Computed values

[r2SCAN] a-InZnO (In:Zn = 1:3), O atom (bonded to 4 Zn; 3.63 Å from the defect) at interstitial H (charge -1; as a hydroxyl; nearest metals Zn at 2.4 Å, Zn at 2.4 Å, In at 2.5 Å, In at 2.6 Å and Zn at 3.4 Å) (remark: not checked against measurements; a learned potential made the glass; it may ionize in a larger cell; metals trap two of the electrons, and in HSE06 such forms are almost never as stable as charge +1; without the cell's charged background, about 0.2 eV higher per unit of positive charge; with the core hole its sign may differ): initial-state O 1s binding-energy shift (relative to its element's mean in the defect-free film) = 0.03 eV, initial-state O 1s binding-energy shift (relative to the same atom without the defect) = -0.20 eV
[RPBE] Ni-rich planar antiphase boundary with habit plane (1 1 1) and shift vector 1/2[1 -1 1] in NiAl with the CsCl structure (remark: not checked against measurements): antiphase boundary energy (at the chemical potential of elemental Al) = 1.546 J/m²
[r²SCAN+rVV10] clean GaAs(110) surface, reaction Al(CH3)3(g) → Al(CH3)2* + CH3* (dissociative adsorption; Al(CH3)2 goes to the As atom and CH3 to the Ga atom) at two bonded surface atoms (bare Ga and bare As), 1.35 nm² cell: zero-point correction to the activation barrier (from the adsorbed state) = -0.01 eV, zero-point correction to the transition-state energy (relative to the separated reactants) = 0.06 eV, zero-point correction to the adsorption energy before reaction = 0.08 eV, zero-point correction to the reaction energy (from the separated reactants to the product) = 0.07 eV
[PBEsol ΔSCF on HSE06 geometries] In-terminated InAs(001)/HfO2 heterostructure, O atom (bonded to 3 Hf at 2.00 to 2.10 Å; 5.9 Å into the amorphous HfO2 from the interface) in a stack (remark: atoms' shifts narrowly missed their lab check; one small model of the interface): core-level O 1s binding-energy shift (relative to the mean line inside the amorphous HfO2) = 0.17 eV, initial-state part of the O 1s shift (relative to the mean line inside the amorphous HfO2) = 0.14 eV, final-state (screening) part of the O 1s shift (relative to the mean line inside the amorphous HfO2) = 0.03 eV
[RPBE on r²SCAN geometries] tungsten in #229, Zn on W's site at the coherent twin boundary on (112) (remark: not checked against measurements): segregation energy (on the site nearest the fault plane, negative if bound) = 0.092 eV, segregation energy (on the lowest site near the fault, negative if bound) = -0.315 eV
[PBEsol] C in Fd-3m, Sb on C's site, charge +1 (remark: from a small supercell, whose images affect the defect strongly): on-site force constant of Sb (in any direction) = 58.0 eV/Å²
[PBE0-D3(BJ)//ωB97X-D3(BJ)] gaseous Zr(OtBu)4, name: tetrakis(tert-butoxo)zirconium (remark: not checked against measurements; the ion is at best metastable): adiabatic electron affinity = -0.49 eV, anion vertical detachment energy = 1.26 eV
[r2SCAN] zincblende SiGe, H_i-Va_Si pair, an ordered alloy, charge -1, C3v symmetry, local vibrational mode: the highest of 2, mainly a stretch of Ge-H (remark: the ground state's spin is unsure; another spin is lower in r2SCAN): isotope shift of the harmonic wavenumber (D in place of the defect's H) = -588.3 cm-1, harmonic H/D wavenumber ratio (D in place of the defect's H) = 1.405
[LDA] 6.25 cat.% Al + 6.25 cat.% Ga co-doped tetragonal ZrO2 (P42/nmc) with compensating O vacancies on 3.12% of O sites, stress-free, one quasi-random Zr28Al2Ga2O62 cell (remark: the same calculation in r2SCAN+rVV10 missed its lab check; the tetragonal cell is distorted, and is tetragonal only on average): mean static permittivity (at fixed strain) = 28.6, lowest principal static permittivity (at fixed strain) = 21.4, middle principal static permittivity (at fixed strain) = 29.0, highest principal static permittivity (at fixed strain) = 35.3
[PBEsol on HSE06 geometries] 4H-SiC in P63mc, Al on Si's site next to a vacancy of C, 4H polytype, charge 0, spin 1/2, on the hexagonal site of C and the quasi-cubic site of Si, about Cs symmetry, nucleus: Si with 4 C at 1.88 to 1.89 Å, 3.04 Å from the atom with the most spin, mean of 2 alike (remark: the isotropic part lacks core polarization): isotropic ²⁹Si hyperfine coupling a = -22.0 MHz, axial ²⁹Si hyperfine coupling b (A∥ = a + 2b) = -1.75 MHz
[transition-state theory on rev-vdW-DF2//r²SCAN+rVV10] amorphous HfO2 with 6.7 OH per nm², reaction Mo(C6H6)2 → Mo(C6H6)* + C6H6, 1.19 nm² cell, gas at 10 Pa (remark: not checked against measurements; one patch of a glass that a learned potential made): Arrhenius activation energy of desorption of the gaseous product (250 °C) = 0.35 eV, log10 of the rate constant of desorption of the gaseous product in s⁻¹ (250 °C) = 11.7
[r²SCAN-D4/SMD//B3LYP-D4] Ge–O scission in SiGe oxide by F⁻(aq) (cluster model: GeF3-OSiH3), 3 further explicit waters, etchant at 1 mol/L, associative path (remark: this method missed its lab check): Gibbs energy of the fourth transition state relative to the separated reactants (Ge-O breaks, 25 °C) = -52.1 kJ/mol, Gibbs energy of the product complex relative to the separated reactants (25 °C) = -78.9 kJ/mol